harmonic transition-state theory on RPBE//rev-vdW-DF2 run on reaction Ru(EtCp)2* → Ru(cyclo[C(CHCH3)CHCHCHCH])(EtCp)* + H* on Ru(0001) precovered with 7.5 NH per nm², 1.59 nm² surface supercell (remark: may be too fast, as any rise to the separated fragments isn't counted; the reactant is unbound in this method, so this means little) finished: log10 of the forward rate constant in s⁻¹ (200 °C) = -6.9, log10 of the forward rate constant in s⁻¹ (300 °C) = -3.5, log10 of the forward rate constant in s⁻¹ (400 °C) = -1.1
harmonic transition-state theory on r2SCAN+rVV10//rev-vdW-DF2 run on the reaction CHCHCHCHCC* → CHCCHCHCC* + H* on Mo(110) (remark: the same calculation in rev-vdW-DF2 missed its lab check on barriers) finished: log10 of the forward rate constant in s⁻¹ (200 °C) = 11.6, log10 of the forward rate constant in s⁻¹ (300 °C) = 11.9, log10 of the forward rate constant in s⁻¹ (400 °C) = 12.1, log10 of the backward rate constant in s⁻¹ (300 °C, per site at unit coverages) = 2.7